Simulation summary

Compound; Symmetry; Case; Method; Remark; Result
CoIr2Mo; #139; -; r²SCAN; -; total magnetic moment per atom 0.46 μB/atom
C4Hf2TaV; #166; -; HSE; -; DOS near EF (about ±0.2 eV) 0.247 states/eV per atom
GeIn2La3; -; (10-10) film, about 9 Å thick (on the ordered crystal's own axes), with Ga for the outermost In; r²SCAN; -; workfunction 2.77 eV
Al4Co3Pt; #229; -; r2SCAN+SOC; -; "DOS near EF (about ±0.4 eV) 0.351 states/eV per atom; largest atomic spin magnetic moment 0.800 μB; max. abs. orbital moment on a single atom 0.018 μB; mixing energy relative to CoAl and PtAl in the Pm-3m structure -0.599 meV per atom"
Ge4La3Pd4; #12; Ge-site Bi (Bi_Ge) (5-fold site), 1 in 12; SCAN+rVV10; -; DOS near EF (about ±0.4 eV) 0.609 states/eV per atom
Ir3Si; I4/mcm; Bi substituting for Si, 1 in 8; LDA; doubtful: it includes the strain energy of another functional's geometry; energy of substitution 4.15 eV
Zr3V2C5; C2/m; -; r²SCAN; -; DOS near EF (about ±0.4 eV) 0.392 states/eV per atom
Cu3K2O12Se4; #2; neutral O vacancy defect (Vac_O) (site 3 of 6), 42-atom cell; GGA-PBEsol; -; "net spin magnetization integrated over the cell 4 μB; largest atomic spin magnetic moment 0.557 μB"
Cu4P2Y; #136; -; r²SCAN; -; DOS near EF (about ±0.4 eV) 0.263 states/eV per atom
Cu2Sb2SnSr; #164; neutral Cu vacancy defect (Vac_Cu), 24-atom cell, from the pure elements; r2SCAN+SOC; doubtful: it includes the strain energy of another functional's geometry; E_form 0.01 eV
EuGe2-type BaSi2; -; neutral Si on the Ba site (Si_Ba), 27-atom cell, Si-rich; PET-OMat-S (machine-learned potential); -; E_form 1.90 eV
Hf3Zr3GaSb2; P-62m; -; GGA-PBEsol; -; B0 127 GPa